{"formula": "Pd2CuZn2Al", "sg": "P212121", "xc": "r²SCAN", "net magnetization [Bohr magnetons per atom]": 0.00}
{"formula": "Bi2PbMg2", "sg": "P-3m1, no. 164", "xc": "HSE06 with spin-orbit coupling", "HSE06 energy gap without minus with spin-orbit interaction [eV]": 0.66}